Computed values

crystal	symmetry	functional	αV/3 at 300 K (r2SCAN) [×10⁻⁶ K⁻¹]	thermodynamic Gruneisen parameter γth at T = 300 K from the r2SCAN meta-GGA	r2SCAN thermal pressure coefficient at 300 K [MPa/K]
cubic Cs2Te	Fm-3m, no. 225	r2SCAN+rVV10, quasi-harmonic to first order	23.5	1.16	0.82